First-principles data

[LDA] hexagonal CoS2Sb6 (space group P-62m, #189): density = 7.159 g/cm³, mean distance to the nearest neighbour = 2.808 Å, lattice constant a = 7.830 Å, lattice constant c = 3.729 Å, mean distance from the S site to its 9 nearest neighbours = 3.088 Å
[PBE+D3(BJ)] trigonal ordered ZrS0.75Se1.25 (space group P3m1, #156): density = 5.140 g/cm³, mean distance to the nearest neighbour = 2.644 Å, lattice constant a = 3.613 Å, lattice constant c = 24.47 Å, mean distance from the Zr site to its 6 nearest neighbours = 2.651 Å